electron-induced heterolytic cleavage CFClI2 → CClI2⁺ + F⁻ in the gas phase by PBE0-D3(BJ)//ωB97X-D3(BJ) (remark: not checked against measurements) → minimum energy thermochemically required for the reaction at 0 K 8.59 eV
Gd-doped anatase TiO2 with 2 Gd substituting for Ti and 1 oxygen vacancy per 16 formula units, lowest-energy configuration found, zero stress, space group P1 by r2SCAN+rVV10 (remark: not checked against measurements; the anatase cell is probably only metastable) → CN_eff(Ti) 5.5, maximum atomic displacement of Ti relative to its ideal position 0.40 Å, maximum atomic displacement of O relative to its ideal position 0.65 Å